| formula | space group | method | remark | result |
|---|---|---|---|---|
| V2TiSc | Fm-3m, cubic | PBEsol | - | shear modulus of elasticity 29 GPa; modulus of elasticity 79 GPa |
| Al5Mn3 | I4/mmm, tetragonal | r2SCAN | - | calculated density 4.42 g/cm^3; E_hull (compound itself excluded from the hull) -10 meV per atom; cohesive energy of the solid 3.74 eV atom⁻¹; density of states at the Fermi energy 0.29 per eV per atom |
| RhCuO2 | P63/mmc, hexagonal | r2SCAN+U | - | calculated density 7.02 g/cm^3; E_hull (compound itself excluded from the hull) -50 meV per atom |
| NbMgBa2O6 | Fm-3m, cubic | r2SCAN | - | rms group velocity of electrons at the Fermi energy 1.93 10⁵ m/s; ω_p,a 1.79 eV; ħω_p,b 1.79 eV; plasma frequency for light polarized along c 1.79 eV |
| MgPb4S5 | I4/m, tetragonal | r2SCAN | without LO-TO splitting | highest optical phonon frequency at Γ 243 cm-1 |
| Cu3LiS8 | R-3, rhombohedral | r2SCAN | - | minimum plasma frequency over polarization directions 3.44 eV; ratio of the second-largest to the largest principal plasma energy 1; solar-weighted absorptance of a planar surface 54 %; visible light transmission (VLT) at 10 nm film thickness 86 %; localized surface plasmon resonance quality factor −ε_1/ε_2 at 633 nm 0.00; reflectance R at λ = 633 nm 18 % |
| YLa2Te3 | P-62m, hexagonal | r2SCAN | - | formation enthalpy -1.67 eV atom⁻¹ |
| InSbSe | Pm, monoclinic | r2SCAN+rVV10 | - | net spin moment 0.00 μB/atom |